Simulation summary

Calculations on Ta6NbHfC4 (Cm) with rev-vdW-DF2 (remark: doubtful: it includes the strain energy of another functional's geometry) yield a ΔH_mix relative to NbTa3C2 (C2/m) and HfTa3C2 (C2/m) of -6.656 meV/atom.